At the DFT-r2SCAN level, La6MgZn5 (Immm, orthorhombic) shows a permittivity at 633 nm (ε1) of -4.1 and a permittivity at 633 nm (ε2) of 22.
According to DFT-r2SCAN, Sc4GaSiN2 (P-6m2, hexagonal) has a permittivity at 633 nm (ε1) of -1.1 and a permittivity at 633 nm (ε2) of 12.
According to DFT-r2SCAN, Sc3AgGa5 (P-62m, hexagonal) has a permittivity at 633 nm (ε1) of 5.3 and a permittivity at 633 nm (ε2) of 29.
At the DFT-r2SCAN level, Pt2PdSb (P4/mmm, tetragonal) shows a permittivity at 633 nm (ε1) of 24 and a permittivity at 633 nm (ε2) of 33.
At the DFT-r2SCAN level, V3Mo2Pd (P4/mmm) shows a permittivity at 633 nm (ε1) of -11 and a permittivity at 633 nm (ε2) of 31.
At the DFT-r2SCAN level, CuAl3 (Pnma, orthorhombic) shows a permittivity at 633 nm (ε1) of -28 and a permittivity at 633 nm (ε2) of 44.
According to DFT-r2SCAN, NdCuIn (P-62m, hexagonal) has a permittivity at 633 nm (ε1) of 3.8 and a permittivity at 633 nm (ε2) of 19.
At the DFT-r2SCAN level, MgPt8In2 (Immm, orthorhombic) shows a permittivity at 633 nm (ε1) of -8.4 and a permittivity at 633 nm (ε2) of 22.